Computed values

crystal, symmetry, method, formation energy per atom [eV/atom]
MgMnGe, P4/nmm, r²SCAN, -0.30
intermetallic Au4In, C2/m, r²SCAN, -0.11
Na3MgPu2S6, C2/m, r²SCAN, -1.77
intermetallic Au5Zn5Al2, R-3m, r²SCAN, -0.22
rubidium lithium molybdenum fluoride Rb2LiMoF6, Fm-3m, r²SCAN+U, -3.04
TlTc(SO4)2, R-3, r²SCAN, -1.38
TaNbNi14, P4/mmm, r²SCAN, -0.12
NdZn3, Pnma, r²SCAN, -0.38
C16H12N4S2, P-1, r²SCAN+rVV10, -0.01
omega-hafnium metal, -, r²SCAN, 0.03
magnesium palladium platinum boride Mg2Pd4Pt2B, I4/mmm, r²SCAN, -0.65
lithium holmium germanide LiHoGe, P-62m, r²SCAN, -0.81
silver rhodium selenide AgRhSe2, R-3m, r²SCAN, -0.36
Y4SnTe2Se, P2/m, r²SCAN+rVV10, -1.57
C32H20B2F20P2, P-1, r²SCAN+rVV10, -0.56
rubidium barium chromium hydride RbBaCrH6, F-43m, r²SCAN, -0.41
Sc(SeO3)Br, Pnma, r²SCAN, -2.00
C19H16N4O, Cc, r²SCAN+rVV10, -0.05
SrIrCl6, C2/c, r²SCAN+rVV10, -1.52
rubidium copper uranium selenide RbCuUSe3, Cmcm, r²SCAN+rVV10, -1.32
lanthanum ditelluride (LaTe2), Immm, r²SCAN+rVV10, -1.56
intermetallic Pt2TaGa, P4/mmm, r²SCAN, -0.60
intermetallic Rh2PtGa, P4/mmm, r²SCAN, -0.36
lanthanum nickel phosphide LaNi5P3, Cmcm, r²SCAN, -0.86
cesium yttrium manganese selenide CsYMnSe3, Cmcm, r²SCAN+rVV10, -1.70
potassium ammonozincate (K2Zn(NH2)4), P21/c, r²SCAN, -0.41
cesium rubidium aluminum arsenide Cs2RbAlAs2, Ibam, r²SCAN+rVV10, -0.68
thallium tin bromide TlSnBr5, C2/c, r²SCAN+rVV10, -0.78
C10H10CrO5S, P-1, r²SCAN+rVV10, -0.35
lanthanum silver gold silicide La2AgAu4Si3, P-4m2, r²SCAN, -0.62
SrCuTeO6, P312, r²SCAN, -1.42
Na4Pu3AsS8, R-3m, r²SCAN, -1.59